Simulation summary

* CaTi4N6 (C2/m): DFT (r2SCAN) density 4.12 g/cm^3, energy relative to competing phases 14 meV/atom, cohesive energy (E_coh) 6.17 eV atom⁻¹
* HfSiO4 (F-43m, No. 216): DFT (r2SCAN) density 3.26 g/cm^3, energy relative to competing phases 222 meV/atom, cohesive energy (E_coh) 6.96 eV atom⁻¹; vs experiment: HfSiO4 (zircon type (hafnon), I41/amd): density = 6.97 g/cm³ (synthetic)
* Pd32C (Pm-3m), no spin: DFT (r2SCAN) density 11.68 g/cm^3, cohesive energy (E_coh) 4.18 eV atom⁻¹, total density of states (TDOS) at E_F 1.828 per eV per atom
* HfTeS (P3m1, No. 156): rev-vdW-DF2 density 7.19 g/cm^3, energy relative to competing phases 14 meV/atom, total density of states (TDOS) at E_F 0.22 per eV per atom